Calculated properties

PBEsol predicts that Sr₂RaSe₃ (#164) (+2% biaxial strain in the (11-20) plane, other dimensions held) (remark: without LO-TO splitting) has a highest Γ-point phonon frequency of 169 1/cm.
PBEsol gives Ga₂Zn₂Pt₂Ag (#166) (remark: without LO-TO splitting) a highest Γ-point phonon frequency of 217 1/cm.
PBEsol predicts that BeO (#216) (remark: without LO-TO splitting) has a highest Γ-point phonon frequency of 719 1/cm. In experiments on BeO (bromellite, P63mc), the highest zone-centre phonon is 1097 cm⁻¹ (Raman).
PBEsol predicts that HgMn3SeTe3 (P3m1) (remark: not the ground state; without LO-TO splitting) has a highest Γ-point phonon frequency of 219 1/cm.